Task: estimate the r2SCAN+rVV10 result for a Cu₃Be₂Ga₃Te₈(110) slab [No. 81].
Answer: surface energy 0.51 J m⁻²

Task: estimate the r2SCAN result for a CaNd₃Ru₄O₁₂(120) slab [No. 6].
Answer: surface energy 1.54 J m⁻²

Q: What does r2SCAN give for a TiPd₄Zn₃(12-2) slab [No. 4]?
A: The surface energy is 1.43 J m⁻².

Q: What does r2SCAN give for a ReAlSi(103) slab [No. 107] (remark: may be polar)?
A: The surface energy is 2.69 J m⁻².